thermal Ni ALD on Ni(111) using Ni(Me-amd)2 followed by N₂H₄, doses: 10 Pa for 2 s then 100 Pa for 10 s, with 5 s purges, Me-amd: N,N'-dimethylacetamidinate; a mean-field microkinetic model on rev-vdW-DF2 (worse than guessing on published processes) (remark: this model missed its lab check; the model has no sink for the precursor's carbon, so any that stays limits growth; saturation is unsure, as dense layers rebuild the surface; no growth of Ni, with solid C favoured; that may be false, as this functional puts deposition too far uphill); net Ni growth per cycle (100 °C): 0.00 atoms/nm²; net Ni growth per cycle (200 °C): 0.00 atoms/nm²
thermal ALD of NiSi on Ni/Si-terminated NiSi(111) from Ni(tmeda)Cl2, then SiH2I2, doses: 10 Pa for 2 s then 100 Pa for 10 s, with 5 s purges, tmeda: tetramethylethylenediamine; a mean-field microkinetic model on optB88-vdW//rev-vdW-DF2 (worse than guessing on published processes) (remark: this model missed its lab check; growth from the precursor alone may be false; the model has no sink for the precursor's carbon, so any that stays limits growth; some by-products' volatility is assumed; self-limited growth, off the film's composition); net Ni growth per cycle (300 °C): 2.3 atoms/nm²; net Si growth per cycle (300 °C): 1.2 atoms/nm²